{"formula": "indium(III) phosphide", "case": "beryllium–phosphorus complex (Be_In–P_In), q = -1, point group Cs", "xc": "PBEsol at r2SCAN's lattice", "remark": "further local modes may be missing; the cell may be too small", "mean Be–P distance over 4 neighbors of the defect Be atom in a 64-site cell with one k-point [Å]": 2.237, "mean P–P distance (defect P to 3 neighbours, 64-site cell, 1 k-point) [Å]": 2.366}